Simulation summary

Formula  Symmetry  Method  Static dielectric constant
Ba2SrCaS4 (barium strontium calcium sulfide)  Cmmm  DFT (r2SCAN)  17